{"formula": "bare GaAs(110)", "case": "surface As atom (bonded to Ga, and to 2 O of the adsorbate; 1.4 Å above the adsorbate-free surface's top heavy atom) beside reacted O3 (split into O2 (on As and Ga) and O (on Ga)), coverage 0.74 per nm²", "xc": "PBEsol ΔSCF on r2SCAN+rVV10 geometries", "remark": "its lab check passed, but had no case like this; other products may be lower; less sure, as electrons probably drifted into a level that the hole pulls down", "As 3d5/2 binding energy shift relative to the substrate peak [eV]": 1.70}
{"formula": "adsorbate-free Rh (111) facet", "case": "C atom (bonded to 3 H and Si; C-Si 1.86 Å; one of 5 alike) of intact adsorbed SiMe3(NHSiMe3), coverage 1.01 per nm²", "xc": "PBEsol ΔSCF on r2SCAN+rVV10 geometries", "remark": "its lab check passed, but had no case like this; at best metastable, as a reacted form is lower", "C 1s core-level binding energy relative to EF (calibrated against one experimental peak) [eV]": 283.65}
{"formula": "the reaction Ru(PhEt)(chd)* + O* → Ru(cyclo[CH2CHCHCHCHCH])(PhEt)* + OH* on Ru(10-15)", "case": "PhEt: ethylbenzene, chd: 1,3-cyclohexadiene", "xc": "harmonic transition-state theory on r2SCAN+rVV10//rev-vdW-DF2", "remark": "the same calculation in rev-vdW-DF2 missed its lab check on barriers; the barrier may be far too high, as the path may not begin at the reactant's lowest pose", "log₁₀(k_−1/s⁻¹), reverse step, per site with θ = 1 for each reacting adsorbate, T = 300 °C": -0.9}
{"formula": "interstitial H near the interface of a-SiO₂ on a-InGaZnO₄ (interface model 2)", "case": "3.1 Å into the amorphous InGaZnO4 from interface 1, bonded to 1 O at charge +1, bonded to 1 Zn at charge -1, Fermi level at the VBM of amorphous InGaZnO4, against H2 molecules", "xc": "HISS", "remark": "one site in one model; its depth differs with its charge; not checked against measurements", "formation energy (q = -1) [eV]": 4.43}
{"formula": "the first transition state in the aqueous cleavage of the Si-Si bond of Si(OH)3-SiH3 (a cluster model of silicon) by HF2⁻", "case": "3 further explicit waters, etchant at 1 mol/L, associative path; at this point: Si-F forms", "xc": "ωB97M-V/SMD//B3LYP-D4", "Wiberg bond order between the central Si and the leaving Si": 0.89, "net atomic charge of the silicon centre from intrinsic atomic orbitals [e]": 1.55, "intrinsic atomic orbital (IAO) charge of the departing silicon [e]": 0.28, "WBI(Si–F, forming)": 0.17}
{"formula": "gaseous ZnC10H15, the monomer of Zn2(C5Me5)2", "case": "from the crystal with space group P-1, 2 formula units per primitive cell", "xc": "rev-vdW-DF2", "dipole moment μ [D]": 0.50}
{"formula": "Ti-doped wurtzite Al₀.₇₅Sc₀.₂₅N with Ti on 12.5% of cation sites and charge-compensating vacancies on 4.17% of cation sites", "case": "stress-free, one quasi-random Al28Sc12Ti6N48 cell", "xc": "r2SCAN meta-GGA", "ε⊥(0) relative to c at fixed strain": 10.45, "c-axis static dielectric constant, strain-clamped": 19.80}
{"formula": "wurtzite ZnO", "sg": "P63mc", "case": "P on O's site, charge -1", "xc": "HSE06 hybrid DFT", "nearest-neighbor P–Zn distance (3 Zn atoms) [Å]": 2.20, "P–Zn bond-stretching force constant (3 nearest Zn neighbours) [eV/Å²]": 10.3, "4th shortest P–Zn interatomic distance [Å]": 2.22, "k_stretch(P–Zn) for the 4th nearest Zn [eV/Å²]": 9.1}
{"formula": "first intermediate in the aqueous oxidation of the Ge-Si bond of GeH(SiH3)F-SiH3 (a cluster model of SiGe) by HO2⁻", "case": "3 further explicit waters, etchant at 1 mol/L, multistep oxidation; at this point: adduct", "xc": "ωB97M-V/SMD//B3LYP-D4", "WBI(Ge–Si_leaving)": 0.97, "net atomic charge of the germanium centre from intrinsic atomic orbitals [e]": 0.53, "intrinsic atomic orbital (IAO) charge of the departing silicon [e]": 0.43, "bond order (Wiberg) of the new Ge–O linkage": 0.23}
{"formula": "Si₀.₅Ge₀.₅(100)-(2×1):H (one H bonded to each dimer atom)", "case": "band of the bend of GeH bonded to two Ge and Si (2 modes per cell) at the reacting site after the step Si-H* + Hf(NMe2)4 → Si-Hf(NMe2)3* + HNMe2, 1.2 nm² cell", "xc": "r2SCAN+rVV10", "remark": "one random arrangement of the alloy; the product may have lower forms", "intensity-weighted harmonic frequency ΣI_iω_i/ΣI_i [1/cm]": 587, "harmonic freq. (deuterated, H → D) [1/cm]": 422}
{"formula": "zinc-blende ZnS", "sg": "F4̄3m", "case": "interstitial oxygen (Oᵢ) diffusion, path: the lowest for long-range travel, charge -2", "xc": "r2SCAN meta-GGA", "remark": "not checked against measurements", "ΔP_min, lowest principal value of the transition-state elastic dipole tensor less the orientational average of the ground-state one (P > 0 for expansion) [eV]": -10.4, "ΔP2 (ΔP1 ≤ ΔP2 ≤ ΔP3), principal values of the saddle-point elastic dipole minus the orientation-averaged ground-state dipole, positive = expansive [eV]": -7.5, "maximum eigenvalue of the elastic dipole difference P_saddle − ⟨Pgs⟩, with ⟨ ⟩ the average over orientations (positive = expansive) [eV]": 4.9}
{"formula": "SnBa", "sg": "Cmcm", "case": "r2SCAN structure, axes c < a < b", "xc": "HSE06 + Boltzmann transport with a constant relaxation time", "remark": "the same calculation in r2SCAN missed its lab check on Hall coefficients for a constant mean free path; the mean Hall coefficient's sign depends on the scattering that is assumed; so anisotropic that a polycrystal's value can lie far from the mean", "ordinary low-field Hall coefficient RH for B ∥ a at 295 K (negative for electrons) [×10⁻¹⁰ m³/C]": 11.7, "initial slope dρ_H/dB of the ordinary Hall resistivity for B ∥ b at 295 K (negative if electron-like) [×10⁻¹⁰ m³/C]": 89.1, "low-field ordinary Hall coeff. (295 K, B ∥ c, n-type negative) [×10⁻¹⁰ m³/C]": -10.7, "directional mean of the ordinary Hall coefficient for ωcτ ≪ 1 at 295 K (RH < 0 for electrons) [×10⁻¹⁰ m³/C]": 30.1}